{"formula": "In5Ag4Ca2", "sg": "#71", "xc": "r²SCAN", "mean Bader atomic volume of calcium [Å³]": 15.3, "mean Bader atomic volume of silver [Å³]": 23.4, "mean Bader atomic volume of indium [Å³]": 26.0}
{"formula": "Al6Cu2Ni", "sg": "#71", "xc": "r²SCAN", "mean Bader atomic volume of nickel [Å³]": 29.7, "mean Bader atomic volume of copper [Å³]": 27.6, "mean Bader atomic volume of aluminum [Å³]": 9.1}
{"formula": "Y3Cu2CmO8", "sg": "#99", "xc": "r2SCAN+U", "mean Bader atomic volume of yttrium [Å³]": 12.2, "mean Bader atomic volume of copper [Å³]": 11.3, "mean Bader volume per curium atom [Å³]": 16.4, "mean Bader atomic volume of oxygen [Å³]": 12.5}
{"formula": "AuPdCaGe", "sg": "#129", "xc": "r²SCAN", "mean Bader atomic volume of calcium [Å³]": 13.4, "mean Bader atomic volume of palladium [Å³]": 19.1, "mean Bader atomic volume of gold [Å³]": 29.4, "mean Bader atomic volume of germanium [Å³]": 18.5}